crystal	symmetry	method	computed least direct gap [eV]
Sr2(BN2)(N3)	R-3m	DFT (PBEsol)	2.69
Rb2LiAlF6	P4/mmm	DFT (r2SCAN)	7.86
Li2SnF6	P-31m	hybrid DFT (HSE06)	7.90
NaAlS2	Cc	hybrid DFT (HSE06)	4.36